Calculated properties

With LDA on PBEsol geometries, we obtain for amorphous LaSi2 (melt-quenched) (remark: a learned potential made the glass) a DOS at EF of 0.47 states/(eV atom) and a ΔE relative to the I41/amd crystal of 0.256 eV per atom. Calculations on the band of the antisymmetric C-H stretch of CH3 bonded to O (2 modes per cell) at the reacting site before the step OMe* + H* → MeOH (earlier: MeOH dissociates at a bond to H) on bare (110)-oriented Mo (simulation cell of 1.1 nm²) with DFT-PBEsol yield a mean internuclear distance r of the bonds taking part in the stretch of 1.103 Å. Calculations on the reaction SiHCl₃* → SiCl₃* + H* on Ru/Si-terminated CsCl-type RuSi(110) with 2.1 trimethylenemethane (tmm) per nm² preadsorbed (0.97 nm² cell, tmm: trimethylenemethane) with harmonic transition-state theory on r2SCAN+rVV10//rev-vdW-DF2 (remark: the same calculation in rev-vdW-DF2 missed its lab check on clean surfaces' barriers; a lower path may have been missed; any barrier to entering the layer is left out; may be too fast, as any rise to the separated fragments isn't counted) yield a base-10 logarithm of the reaction probability per incident gas molecule at 300 °C, if not blocked by the layer of -0.4. With RPBE on rescaled r2SCAN geometries, we obtain for (111) cleavage through a layer of interstitial H in Rh (rhodium) [Fm3̄m, No. 225] (H coverage of the plane 15.99 atoms nm⁻² or 1 per primitive 1×1 cell, no net cell charge, cleavage through a 2.19 Å interlayer gap) (remark: not checked against measurements) a relaxed work of separation W_sep (both surfaces combined) of 1.929 J m⁻². With HSE06-D3(BJ)//r2SCAN+rVV10 with a ωB97M-V cluster correction, we obtain for the reaction O-Ti(OMe)3* + H2O → O-Ti(OH)(OMe)2* + MeOH (co-reactant's ligand exchange; following O-H* + Ti(OMe)4 → O-Ti(OMe)3* + MeOH; the grafted Ti is bonded to one O and one OH of the surface) on α-cristobalite SiO2(101) with 4.9 single silanols per nm² (1.63 nm² cell) (remark: r2SCAN+rVV10 missed its lab check on barriers) a ΔE‡ relative to the adsorbed reactants of 0.47 eV, a barrier height measured from the separated reactants of -0.27 eV, a reverse activation energy relative to the adsorbed products of 0.32 eV and an overall energy barrier including desorption (largest rise from any state to a subsequent one) of 0.86 eV. Calculations on the band of the rock of CH3 bonded to N (mixed with the antisymmetric deformation of CH3 bonded to N; the highest in wavenumber of 4 such; 5 modes per cell) at the reacting site after the step Ta(NMe2)5 → Ta(NMe2)4* + NMe2* on bare (0001)-oriented Ru (simulation cell of 1.0 nm²) with rev-vdW-DF2 (remark: not checked against measurements; the product may have lower forms) yield an IR intensity per cell with the field normal to the surface of 18 km/mol. With PBEsol ΔSCF on r2SCAN+rVV10 geometries, we obtain for a Ga atom (in CH3Ga; bonded to C, and to 3 Ta of the surface) of reacted GaMe3 (split into CH3Ga (on Ta) and 2 × CH3 (on Ta)) on adsorbate-free Ta (110) facet (at a coverage of 0.81/nm²) (remark: its lab check passed, but had no case like this; its calibration, in a metal, may not carry over; other products may be lower) a Ga 2p3/2 core-level binding energy (CLBE, Fermi-level reference, aligned to one measured peak) of 1116.02 eV. With HSE06 on r2SCAN geometries, we obtain for an In atom (bonded to 6 O at 2.06 to 2.32 Å) in amorphous indium gallium zinc oxide with an atomic ratio of In:Ga:Zn = 3:2:1 (pristine, quenched model 7) (remark: such values missed their lab check, which had only other elements; a learned potential made the glass) a C_Q (e²qQ/h) of ¹¹⁵In of 236 MHz. Calculations on O interstitial near the amorphous Al₂O₃/amorphous In₃GaZn₂O₈ interface (site 2.8 Å into a-In₃GaZn₂O₈ as measured from interface 1, bonding partners 1 In + 1 O + 1 Zn and 1 Al + 2 In + 1 Zn in charge states +2 and -2, respectively) with DFT-HSE06 (remark: one site in one model; its depth differs with its charge) yield a M_tot (spin) for charge state -1 of 1 μB, a shortest bond length of the O atom, to Al, charge state -1 of 1.972 Å, an IAO charge of the O atom, charge state -1 of -0.54 e and a largest atomic Hirshfeld spin population, on O, charge state -1 of 0.83 μB. With HSE06-D3(BJ)//r2SCAN+rVV10, we obtain for the etch step (*Si)2(*SiH)SiH + H(g) → (*Si)2SiH2 + *SiH• (H• breaking the Si-Si dimer bond; biaxially strained by +2%) on H/Si(100)-(2×1) with H-Si-Si-H dimers (in-plane cell area of 1.23 nm²) (remark: its k-points omit Γ, so the gap may be too wide) a calculated electronic band gap of the thin slab prior to the step, with surface states included of 2.08 eV, a highest occupied orbital energy of the initial slab on the absolute vacuum scale of -5.67 eV, a position of the slab's lowest empty level prior to reaction, with the vacuum level set to zero of -3.59 eV and a calculated energy gap Eg of the thin slab with its surface states after reaction, before product desorption of 1.70 eV. With HSE06 (partly with r2SCAN force constants) + T-matrix and Boltzmann transport, we obtain for Bi on Ga's site in wurtzite GaN [P63mc] (charge +2, no free-carrier scattering, 1e20 defects/cm³) (remark: the same calculation in r2SCAN missed its lab check on dopants that give free carriers; the defect's scattering is probably a little low; from a small supercell, whose images affect the defect strongly) a defect contribution to the mean phonon scattering rate at 1 THz of 0.24 ns⁻¹, a defect contribution to the mean phonon scattering rate at 1.5 THz of 1.7 ns⁻¹, a defect contribution to the mean phonon scattering rate at 2 THz of 8.8 ns⁻¹, a defect contribution to the mean phonon scattering rate at 3 THz of 210 ns⁻¹, a defect contribution to the mean phonon scattering rate at 4 THz of 69 ns⁻¹ and a defect contribution to the mean phonon scattering rate at 6 THz of 54 ns⁻¹. Calculations on As on O's site in monoclinic HfO2 [P21/c] (threefold O site, charge +1, As relaxed off the site, like an interstitial beside a vacancy) with DFT-HSE06 yield an on-site force constant of As along the softest direction of 9.8 eV/Å², an intermediate principal on-site spring constant k_mid of arsenic of 13.3 eV/Å² and an on-site force constant of As along the stiffest direction of 26.6 eV/Å².